Formula	Space group	System	Functional	Remark	Result
gas-phase reaction Mo(NtBu)2(OtBu)2 → Mo(NtBu)2(OH)(OtBu) + Me2C=CH2	-	-	ωB97M(2)//PBE0-D3(BJ)	not checked against measurements	reaction enthalpy at 298 K 80.2 kJ mol⁻¹
ZrCl₄ adsorbed on amine-functionalized monoclinic HfO₂(001) with bridging NH₂ and bridging OH at 3.8 and 3.8 per nm², respectively	-	molecular adsorbate, areal density 0.95 nm⁻²	r²SCAN+rVV10	not checked against measurements; the surface is metastable, as it has a lower form	adsorption energy, negative when adsorption is favourable -2.38 eV
layer of Pt adatoms on Si-terminated PtSi (011) (axes b < a < c)	-	surface cell area 1.58 nm²	rev-vdW-DF2	not checked against measurements; the surface itself rearranges; at best metastable in rev-vdW-DF2; lies above a mixture of thinner and denser layers in rev-vdW-DF2; may be far too high, as forms that rebuild the surface were set aside	average formation energy per adsorbed species at 13.3 per square nanometre, referred to solid platinum 0.05 eV; average formation energy per adsorbed species at 15.2 per square nanometre, referred to solid platinum 0.05 eV; average formation energy per adsorbed species at 15.8 per square nanometre, referred to solid platinum 0.06 eV
one N atom replacing one O atom in a-InGaZnO₄	-	oxygen site, original nearest neighbors: Zn 1.97 Å, In 2.06 Å, In 2.20 Å, In 2.21 Å	DD-PBE0	a learned potential made the glass; not checked against measurements, and a related check on crystals missed; one site in one model	E_CBM - E(+/-) 1.84 eV; E(+/-) - E_VBM 1.49 eV
free pair of neutral helium and technetium atoms	-	lowest state found, referenced to the free atoms	scalar-relativistic PBE0	not checked against measurements	potential energy of interaction with the atoms 0.7 Å apart 69.55 eV; potential energy of interaction with the atoms 0.8 Å apart 42.65 eV; potential energy of interaction with the atoms 0.9 Å apart 26.58 eV; potential energy of interaction with the atoms 1 Å apart 16.61 eV; potential energy of interaction with the atoms 1.1 Å apart 10.37 eV; potential energy of interaction with the atoms 1.2 Å apart 6.502 eV
amorphous SiO₂ with 4.1×10¹⁴ OH/cm²	-	reaction O-H* + MoO2Cl2 → O-MoO2Cl* + HCl at a full inhibitor layer of (diethylamino)trimethylsilane (bound by SiMe3(NEt2) + H* → SiC3H9* + C4H11N; 2.8 per nm²), less one molecule per cell,, 1.45 nm² slab cell, gas phase at 10 Pa	transition-state theory on optB88-vdW//r²SCAN+rVV10	not checked against measurements; one patch of a glass that a learned potential made; the slab has a lower form; with estimated vibrations	Arrhenius parameter Ea for the rate constant from the adsorbed state at 400 °C 0.77 eV; log10 of the rate constant from the adsorbed state in s⁻¹ at 400 °C 7.5; log10 of the reverse rate constant in s⁻¹ at 400 °C 8.8; −kB d ln k_des/d(1/T) of the gaseous product at 400 °C 0.42 eV; log10 of the desorption rate constant of the gaseous product in s⁻¹ at 400 °C 12.0; log10 γ (γ = reaction probability per collision) at 400 °C -5.3
an isolated pair of neutral Ni and W atoms	-	lowest electronic state found, head-on collision, by centre-of-mass energy	scalar-relativistic CCSD(T)	not checked against measurements; less sure, as one determinant describes the pair poorly	distance of closest approach at 300 eV 0.850 Å
HfN	Fm-3m	randomly placed Hf vacancies, 2.9 per 100 lattice sites, or 6% of the Hf sites	DFT (PBEsol)	-	mass density 13.5 g/cm^3; volume change relative to the perfect crystal with the same number of lattice sites (uncertainty at least 0.5 percentage points) -0.7 %
ScAl₂	Fd-3m	substitutional Al on the Sc sublattice paired with a single Sc vacancy	RPBE + transition-state theory with r²SCAN vibrations	the same calculation in r2SCAN missed its lab check on diffusion in compounds	log10(D_defect / cm² s⁻¹) at 300 °C -11.9
the reaction SiN(C(CH3)(NCH3))(CH3)* → Me-amd* + Si* on Ni-terminated δ-Ni2Si(100) (axes b < a < c)	-	Me-amd: N,N'-dimethylacetamidinate	optB88-vdW//rev-vdW-DF2	not checked against measurements; the surface itself rearranges	reaction energy E_rxn, non-interacting separate adsorbates 0.20 eV
Si vacancy near the interface of SiO2 on the polar faces of 4H-SiC (model 4)	-	3.8 Å into the 4H-SiC from interface 2, the C face, (000-1), of 4H-SiC against SiO2, at a site bonded to 4 C, Fermi level at the VBM of 4H-SiC, against Si	HISS	one site in one model; not checked against measurements	defect formation energy E_f for q = -1 10.01 eV; defect formation energy E_f for q = -2 12.74 eV; defect formation energy E_f for q = -3 15.96 eV; defect formation energy E_f for q = -4 19.69 eV
clean (001) surface of C54-TiSi₂	-	MoCl5 adsorbed on a full inhibitor layer of butanal (bound by butanal → C4H7O* + H*; 3.8 per nm²), less one molecule per cell,, 1.57 nm² slab cell, gas phase at 10 Pa	transition-state theory on rev-vdW-DF2//r²SCAN+rVV10	not checked against measurements; a better pose may have been missed; the slab has a lower form; with estimated vibrations	lg θeq for molecular adsorption at 400 °C, with no reactions considered -3.4